Computed values

formula & functional & work of separation W$_{sep}$ [J/m^2] & shortest interfacial contact distance [Å] & dipole potential step across the interface [eV] \\
\hline
monoclinic ZrS$_3$(001) on rhombohedral Sr$_3$P$_2$O$_8$(01$\bar{1}$2) & r2SCAN+rVV10 & 0.304 & 3.07 & -0.0527 \\
tetragonal MgF$_2$(110) on tetragonal ZnF$_2$(110) & r2SCAN+rVV10 & 1.62 & 1.96 & -0.156 \\